We ran HSE06 on r²SCAN geometries on an O atom (of a hydroxyl; neighbours Ga at 1.91 Å (which has 4 O), In at 2.29 Å (6 O), In at 2.52 Å (4 O); H at 0.997 Å; 1.0 Å from the defect) at interstitial H (charge -1; as a hydroxyl; nearest metals Ga at 2.3 Å, Ga at 2.3 Å, Ga at 2.7 Å, In at 2.8 Å and In at 2.9 Å) in a-In–Ga–Zn–O with cation ratio In:Ga:Zn = 2:3:1 (remark: such values missed their lab check; a learned potential made the glass; metals trap two of the electrons, and in HSE06 such forms are almost never as stable as charge +1; the sign means little, as η is near 1) and found that its ¹⁷O QCC (C_Q) is 4.77 MHz and its electric-field-gradient (EFG) asymmetry η is 0.99.